{"compound": "amorphous In-Ga-Zn oxide (In:Ga:Zn = 2:2:1)", "system": "In atom (bonded to 5 O and 1 H; to 5 O without the defect; 1.91 Å from the defect) at interstitial H (charge -1; as H on metal; nearest metals Ga at 1.6 Å, In at 1.9 Å, Ga at 2.7 Å, Zn at 3.1 Å and Ga at 3.2 Å)", "method": "LAK on r²SCAN geometries", "remark": "such values missed their lab check, which had only other elements; a learned potential made the glass; usually not the lowest form at this charge", "¹¹⁵In quadrupolar coupling constant C_Q [MHz]": -159}
{"compound": "amorphous InGaO_x (In/Ga = 1/1)", "system": "In atom (bonded to 5 O at 2.07 to 2.32 Å), defect-free, melt-quenched sample 1", "method": "r²SCAN with semicore states", "remark": "such values missed their lab check, which had only other elements; a learned potential made the glass", "¹¹⁵In quadrupolar coupling constant C_Q [MHz]": 400}
{"compound": "low-density amorphous structure of InGaZnO4 at 5.24 grams per cubic centimetre", "system": "In atom (with a share of the trapped electrons; neighbours O at 2.10, 2.19, 2.34 and 2.63 Å; nearest metal Zn at 2.86 Å; 2.0 Å from the defect) at an O vacancy holding one H (charge -1; as H on metal; the missing O was bonded to 1 In, 2 Ga and 1 Zn; nearest metals Zn at 1.6 Å, In at 2.0 Å, Ga at 2.3 Å, In at 3.2 Å and Ga at 3.4 Å)", "method": "LAK on r²SCAN geometries", "remark": "such values missed their lab check, which had only other elements; a learned potential made the glass; it may ionize in a larger cell; metals trap two of the electrons, and in HSE06 such forms are almost never as stable as charge +1; the sign means little, as η is near 1", "¹¹⁵In quadrupolar coupling constant C_Q [MHz]": -304, "ηQ": 0.92}
{"compound": "amorphous InGaO_x (In/Ga = 3/1)", "system": "In atom (bonded to 6 O at 2.13 to 2.36 Å), defect-free, melt-quenched sample 2", "method": "HSE06 on r²SCAN geometries", "remark": "such values missed their lab check, which had only other elements; a learned potential made the glass", "¹¹⁵In quadrupolar coupling constant C_Q [MHz]": 198}